Calculated properties

Formula  System  Functional  Remark  C_Q (e²qQ/h) of ¹⁷O [MHz]
amorphous InGaZnO_x (In/Ga/Zn molar ratio 3/1/2)  O atom (bonded to 1 In and 4 Zn; 2.91 Å from the defect) at an O vacancy holding two H (charge +2; as one H on metal and a hydroxyl; the missing O was bonded to 2 In, 1 Ga and 1 Zn; nearest metals In at 2.0 Å, In at 2.2 Å, Ga at 2.2 Å, Zn at 2.9 Å and Ga at 3.4 Å)  HSE06 on r2SCAN geometries  such values missed their lab check; a learned potential made the glass  1.61